Simulation summary

Task: estimate the r2SCAN+D3(BJ)-ATM result for neutral V_Sr in NaSr3TaO6 (space group R-3c, no. 167) (44-atom cell).
Answer: total spin magnetic moment of the cell 2 μ_B and largest local magnetic moment (spin contribution) 0.522 μ_B

Q: What does r2SCAN give for La_Ca in Cs2Ca2PAs (space group P4mm, no. 99) (1 in 8)?
A: The a-axis length is 5.197 Å, the c is 8.105 Å, the average distance from the dopant site to its 4 nearest neighbors is 2.944 Å and the volume change per atom is 1.364 %.

Q: What does HSE06 give for a (10-11) slab of Sc4S (space group R-3m, no. 166) (8.8 Å film) (remark: doubtful: the cells may differ in a second way, such as a distortion that only some of them made, so their differences needn't come from the stated change)?
A: The workfunction is 3.65 eV.

Task: estimate the PET-MAD-S 1.6 (machine-learned potential) result for In2Ga3AsSb4 (space group R3m).
Answer: E_form -0.25 eV per atom

Task: estimate the rSCAN result for neutral Si_Ge (site 3 of 3) in Ge3Si (space group Pmc2_1, no. 26) (32-atom cell, Ge-rich) (remark: doubtful: it includes the strain energy of another functional's geometry).
Answer: ΔEf -0.12 eV

Q: What does r2SCAN give for B_O in La2Y2Ge2O (space group I4/mmm, no. 139) (1 in 5) (remark: doubtful: the average over energy may be far from the value at the Fermi level itself, and can even change the other way)?
A: The mean density of states in a window of roughly ±0.4 eV centred on EF is 0.642 states/eV per atom.

Q: What does r2SCAN give for Ta substituting for Sc (8-fold site) in Sc4AgZnGa2 (space group R-3m) (1 in 16)?
A: The mean density of states in a window of roughly ±0.4 eV centred on EF is 0.642 states/eV per atom.

Q: What does PBEsol give for Ti2CrAg (space group P4/mmm)?
A: The average volume per atom is 15.1 Å³/atom.

Q: What does PBEsol give for As_P (next to 1 Si) in ZrSiP2 (space group P1, no. 1) (1 in 14)?
A: The energy of substitution is 0.46 eV.

Task: estimate the PBEsol result for I_Se in MgCu2SnSe4 (space group P-42m, no. 111) (6.25% I).
Answer: mean density of states in a window of roughly ±0.4 eV centred on EF 0.146 states/eV per atom

Task: estimate the r2SCAN result for a (1 0 0) slab of Y2Sb (space group I4/mmm, no. 139) (8.7 Å film).
Answer: workfunction 3.21 eV

Q: What does PBEsol+D3(BJ)-ATM give for a (0 1 0) slab of VAu (space group P2_1/m, no. 11) (5.5 Å film)?
A: The calculated energy band gap is 0.00 eV.

Task: estimate the PBEsol result for neutral V_F in Cs2CdNiF6 (space group Fm-3m, no. 225) (30-atom cell) (remark: not the ground state).
Answer: total spin magnetic moment of the cell 5 μ_B and largest local magnetic moment (spin contribution) 1.636 μ_B

Task: estimate the PBEsol result for Ga_Si (5-fold site) in ThIrSi3 (space group I4mm, no. 107) (under -2% of biaxial strain in the (001) plane (on the ordered crystal's own axes), 3.7% Ga).
Answer: a-axis length 4.152 Å, c 9.867 Å, average distance from the dopant site to its 5 nearest neighbors 2.556 Å and volume change per atom 0.282 %

Q: What does optPBE-vdW give for InGaAl8As8Sb2 (space group Pm)?
A: The average electron effective mass is 0.06 m_e.

Q: What does r2SCAN+D3(BJ) give for neutral V_Ga (site 3 of 6) in InGa6P3As4 (space group R3m, no. 160) (42-atom cell)?
A: The calculated largest gap near EF is 0.666 eV and the calculated energy separation between the highest filled and lowest empty states is 0.000 eV.